First-principles data

| Compound | Case | Method | Remark | q for all EF within the Si band gap [e] |
|---|---|---|---|---|
| regular Si-Si bond with added NH near the interface of Si4O5N2 on Si(001) | 1.0 Å deep in Si, measured from interface 1 | DFT-r2SCAN | one site in one model; shallow levels aren't counted; a lower structure may be missing | 0.00 |
| Si dangling bond (backed by three Si) with N in place of the Si near the interface of nitrided SiO2 on Si(001) | 1.4 Å deep in Si, measured from interface 1 | DFT-r2SCAN | one site in one model; shallow levels aren't counted | 0.00 |